Computed values

Pb2EuSb2 (space group P-3m1) was studied in r2SCAN+rVV10, where its calculated bandgap equals 0.00 eV.
Within r²SCAN, HfB2O5 (space group P21/c) is found to have a magnetic moment per atom of 0.00 μB per atom.
Within PBEsol, C: diamond with 1 S, 2 Si and 1 H added, and 3 C removed, in charge state −1, structure 8f3d5d is found to have an energy change from the start of 0.09 eV.
Within r2SCAN, the silicon (111) surface strained by −2.5% with hydrogen on two-thirds of its sites and chlorine on the rest is found to have a depth of the valence band maximum below the vacuum level of 5.09 eV and an electron affinity energy of 4.62 eV.